Calculated properties

Crystal	Case	Method	Remark	Result
amorphous oxide with a metal composition of In:Ga:Zn = 4:1:1	In atom (bonded to 5 O; 3.20 Å from the defect) at interstitial H (charge -1; as H on metal; nearest metals Zn at 1.6 Å, In at 1.8 Å, In at 3.0 Å, Ga at 3.2 Å and In at 3.2 Å)	HSE06 on r2SCAN geometries	such values missed their lab check, which had only other elements; a learned potential made the glass; usually not the lowest form at this charge; the sign means little, as η is near 1	¹¹⁵In NMR quadrupolar coupling parameter C_Q 267 MHz
amorphous In-Zn mixed oxide with a molar In-to-Zn ratio of 1:3	In atom (bonded to 6 O at 2.09 to 2.40 Å), defect-free quenched configuration #1	r2SCAN with semicore states	such values missed their lab check, which had only other elements; a learned potential made the glass	¹¹⁵In NMR quadrupolar coupling parameter C_Q 302 MHz
amorphous oxide with a metal composition of In:Ga:Zn = 3:1:2	In atom (bonded to 4 O; 3.35 Å from the defect) at interstitial H (charge -1; as H on metal; nearest metals In at 1.7 Å, Ga at 2.9 Å, In at 3.0 Å, In at 3.4 Å and In at 3.4 Å)	LAK on r2SCAN geometries	such values missed their lab check, which had only other elements; a learned potential made the glass; usually not the lowest form at this charge; the sign means little, as η is near 1	¹¹⁵In NMR quadrupolar coupling parameter C_Q -270 MHz
amorphous In-Ga mixed oxide with a molar In-to-Ga ratio of 3:1	In atom (bonded to 5 O at 2.08 to 2.19 Å), defect-free quenched configuration #1	r2SCAN	such values missed their lab check, which had only other elements; a learned potential made the glass	¹¹⁵In NMR quadrupolar coupling parameter C_Q -157 MHz; asymmetry η_Q of the quadrupole coupling tensor 0.58
amorphous In-Ga-Zn oxide (In:Ga:Zn = 10:1:1)	In atom (bonded to 5 O; to 4 O without the defect; 3.19 Å from the defect) at an O vacancy (charge 0; the missing O was bonded to 3 In; nearest metals In at 1.4 Å, In at 2.1 Å, In at 2.2 Å, In at 3.2 Å and In at 3.6 Å)	LAK on r2SCAN geometries	such values missed their lab check, which had only other elements; a learned potential made the glass	¹¹⁵In NMR quadrupolar coupling parameter C_Q 281 MHz
amorphous oxide with a metal composition of In:Ga:Zn = 3:1:1	In atom (bonded to 5 O; 3.49 Å from the defect) at an O vacancy holding one H (charge -1; as H on metal; the missing O was bonded to 2 In and 2 Zn; nearest metals Ga at 1.6 Å, In at 1.6 Å, Zn at 2.1 Å, Ga at 3.2 Å and Zn at 3.4 Å)	LAK on r2SCAN geometries	such values missed their lab check, which had only other elements; a learned potential made the glass; it may ionize in a larger cell; metals trap two of the electrons, and in HSE06 such forms are almost never as stable as charge +1	¹¹⁵In NMR quadrupolar coupling parameter C_Q 182 MHz
amorphous oxide with a metal composition of In:Ga:Zn = 2:1:1	In atom (bonded to 5 O; to 4 O without the defect; 3.86 Å from the defect) at interstitial H (charge -1; as H on metal; nearest metals In at 1.8 Å, In at 2.3 Å, Zn at 2.4 Å, Zn at 3.0 Å and Zn at 3.1 Å)	HSE06 on r2SCAN geometries	such values missed their lab check, which had only other elements; a learned potential made the glass; usually not the lowest form at this charge	¹¹⁵In NMR quadrupolar coupling parameter C_Q 257 MHz
amorphous InGaZnO4 of low density (5.24 g/cm³)	In atom (bonded to 6 O; 3.08 Å from the defect) at interstitial H (charge +1; as a hydroxyl; nearest metals Ga at 2.4 Å, Zn at 2.4 Å, In at 3.1 Å, Ga at 3.3 Å and Ga at 3.3 Å)	LAK on r2SCAN geometries	such values missed their lab check, which had only other elements; a learned potential made the glass	¹¹⁵In NMR quadrupolar coupling parameter C_Q -198 MHz
amorphous In-Ga-Zn oxide (In:Ga:Zn = 3:2:1)	In atom (bonded to 6 O; 3.31 Å from the defect) at interstitial H (charge -1; as a hydroxyl; nearest metals Zn at 2.6 Å, Ga at 2.6 Å, In at 2.8 Å, Ga at 2.9 Å and Zn at 3.3 Å)	HSE06 on r2SCAN geometries	such values missed their lab check, which had only other elements; a learned potential made the glass; metals trap two of the electrons, and in HSE06 such forms are almost never as stable as charge +1; includes a lasting rearrangement of the glass	¹¹⁵In NMR quadrupolar coupling parameter C_Q -408 MHz
amorphous oxide with a metal composition of In:Ga:Zn = 2:2:1	In atom (bonded to 6 O at 2.11 to 2.27 Å), defect-free quenched configuration #5	HSE06 on r2SCAN geometries	such values missed their lab check, which had only other elements; a learned potential made the glass	¹¹⁵In NMR quadrupolar coupling parameter C_Q -139 MHz
amorphous In-Ga mixed oxide with a molar In-to-Ga ratio of 2:1	In atom (with a share of the trapped electrons; neighbours O at 2.08, 2.12 and 2.22 Å; nearest metal In at 2.79 Å; 1.71 Å from the defect) at an O vacancy (charge 0; the missing O was bonded to 3 In and 1 Ga; nearest metals In at 1.7 Å, In at 2.0 Å, Ga at 2.2 Å, In at 2.7 Å and Ga at 3.3 Å)	r2SCAN	such values missed their lab check, which had only other elements; a learned potential made the glass; includes a lasting rearrangement of the glass; the sign means little, as η is near 1	¹¹⁵In NMR quadrupolar coupling parameter C_Q 296 MHz; asymmetry η_Q of the quadrupole coupling tensor 0.86
amorphous In-Zn oxide (In:Zn = 1:1)	In atom (bonded to 6 O; 3.75 Å from the defect) at interstitial H (charge +1; as a hydroxyl; nearest metals In at 2.3 Å, Zn at 2.5 Å, In at 2.6 Å, In at 2.6 Å and In at 2.9 Å)	LAK on r2SCAN geometries	such values missed their lab check, which had only other elements; a learned potential made the glass	¹¹⁵In NMR quadrupolar coupling parameter C_Q 124 MHz
amorphous In-Ga mixed oxide with a molar In-to-Ga ratio of 1:2	In atom (bonded to 5 O; 2.87 Å from the defect) at interstitial H (charge +1; as a hydroxyl; nearest metals Ga at 2.5 Å, In at 2.6 Å, In at 2.6 Å, In at 2.9 Å and In at 2.9 Å)	HSE06 on r2SCAN geometries	such values missed their lab check, which had only other elements; a learned potential made the glass; includes a lasting rearrangement of the glass	¹¹⁵In NMR quadrupolar coupling parameter C_Q 153 MHz
amorphous oxide with a metal composition of In:Ga:Zn = 1:1:2	In atom (with a share of the trapped electrons; neighbours O at 2.14, 2.14 and 2.29 Å; nearest metal Zn at 2.63 Å; 3.89 Å from the defect) at interstitial H (charge -1; as a hydroxyl; nearest metals Zn at 2.3 Å, Zn at 2.4 Å, In at 2.5 Å, Zn at 2.8 Å and Zn at 3.1 Å)	LAK on r2SCAN geometries	such values missed their lab check, which had only other elements; a learned potential made the glass; metals trap two of the electrons, and in HSE06 such forms are almost never as stable as charge +1	¹¹⁵In NMR quadrupolar coupling parameter C_Q -295 MHz; asymmetry η_Q of the quadrupole coupling tensor 0.74
amorphous In-Ga-Zn oxide (In:Ga:Zn = 1:2:1)	In atom (bonded to 5 O; 3.41 Å from the defect) at an O vacancy holding one H (charge +1; as H on metal; the missing O was bonded to 1 In and 2 Ga; nearest metals Ga at 1.9 Å, In at 2.0 Å, Ga at 2.9 Å, In at 3.1 Å and Zn at 3.3 Å)	r2SCAN	such values missed their lab check, which had only other elements; a learned potential made the glass; includes a lasting rearrangement of the glass	¹¹⁵In NMR quadrupolar coupling parameter C_Q 173 MHz; asymmetry η_Q of the quadrupole coupling tensor 0.46
amorphous In-Ga-Zn oxide (In:Ga:Zn = 2:3:1)	In atom (bonded to 6 O at 2.09 to 2.37 Å), defect-free, quenched sample 2	HSE06 on r2SCAN geometries	such values missed their lab check, which had only other elements; a learned potential made the glass	¹¹⁵In NMR quadrupolar coupling parameter C_Q 317 MHz